First-principles data

We ran HSE on a nitrogen interstitial defect (Nᵢ) in beta-Ga₂O₃ (neutral, 1 unpaired electron) and found that its on-site force constant of N (softest direction) is 5.1 eV/Å², its on-site force constant of N (intermediate direction) is 30.3 eV/Å² and its on-site force constant of N (stiffest direction) is 52.7 eV/Å².